Calculated properties

compound  symmetry  case  theory  remark  result
bare GaN(10-10)  -  surface N atom (bonded to 3 Ga, and to C of the adsorbate; 0.1 Å above the adsorbate-free surface's top heavy atom) beside intact adsorbed hexafluoroacetylacetone (enol), coverage 1.01 per nm²  PBEsol ΔSCF on r2SCAN+rVV10 geometries  its lab check passed, but had no case like this; at best metastable, as a reacted form is lower  core-level N 1s binding energy (from the vacuum level of the adsorbate-free surface, calibrated to one measured line) 402.75 eV; core-level N 1s binding-energy shift (relative to the substrate's own line) 0.67 eV
fluorinated hexagonal (wurtzite) ZnO(10-10) with a surface F density of 11.9 nm⁻²  -  surface Zn atom (bonded to O and 2 F, and to F of the adsorbate; 1.2 Å below the adsorbate-free surface's top heavy atom) beside intact adsorbed MoF6, areal coverage of 0.75 per square nanometer  PBEsol ΔSCF on r2SCAN+rVV10 geometries  its lab check passed, but had no case like this; the surface is metastable, as it has a lower form; partly dissociated, with a bond stretched by over 18%; its calibration, in a metal, may not carry over; at best metastable, as a reacted form is lower; a bond of the surface opens  core-level Zn 2p3/2 binding energy (from the vacuum level of the adsorbate-free surface, calibrated to one measured line) 1028.07 eV
cubic yttrium oxide  -  Si replacing Y (SiY), yttrium site having 6 oxygen neighbours, mean distance 2.28 Å, excess of spin-up over spin-down worth 0 μB at charge +1 and 1 μB at charge 0  HISS  one charge is never the lowest (negative U); this method missed its lab check  transition level above valence band (+1/0) 5.63 eV; transition level below conduction band (+1/0) 0.79 eV
gaseous CH2Br2  -  name: dibromomethane  G0W0@ωB97X-D3(BJ)//ωB97X-D3(BJ)  not checked against measurements  binding energy of occupied level 7 (counted from the highest, with levels of like energy grouped) 21.5 eV; binding energy of occupied level 8 (counted from the highest, with levels of like energy grouped) 24.8 eV; binding energy of occupied level 9 (counted from the highest, with levels of like energy grouped) 26.7 eV
ditantalum nitride (Ta2N)  P-31m, #162  Ar interstitial (Ar_i), a further low-energy site, Ar surrounded by 6 Ta and 8 N, offset 2.16 Å from the closest undisplaced Ta position  PBEsol on rescaled r2SCAN geometries  not checked against measurements; the lowest interstitial has a host atom off its site, which may take a high barrier to reach  relative energy (above r2SCAN's most stable site, which has Ar next to 6 Ta and 6 N, host Ta displaced off the lattice sites; without zero-point energy) 0.25 eV
clean In0.5Ga0.5As(110) surface  -  etch step *GaBr + HBr(g) → *GaBr-Br + H (on 1 As), where Br is shared with Ga (HBr splitting its H-Br bond; once the site has reacted with 1 HBr), 1.46 nm² surface cell  rev-vdW-DF2//r2SCAN+rVV10  not checked against measurements; a barrierless path may exist; a higher saddle may lie on the way; the alloy is an ordered stand-in; the molecule first splits at other atoms; the saddle covers only a later part of the step; the saddle covers only part of the step  reverse barrier 0.13 eV
previously adsorbate-free (110) face of rutile-structure SnO2 in which 2 fluorine atoms take the place of each of 1.6 oxygen atoms per nm²  -  1.29 nm² surface cell  r2SCAN+rVV10  sensitive to the slab's thickness  highest occupied level of the slab's upper half (relative to vacuum) -8.48 eV; lowest unoccupied level of the slab's upper half (relative to vacuum) -6.94 eV
amorphous Ga-Zn-O with Ga:Zn = 2:1  -  Zn atom (bonded to 4 O at 1.87 to 2.04 Å), quenched sample no. 6, free of defects  DFT (r2SCAN)  such values missed their lab check; a learned potential made the glass  quadrupole coupling C_Q of ⁶⁷Zn -22.4 MHz; field-gradient asymmetry η 0.58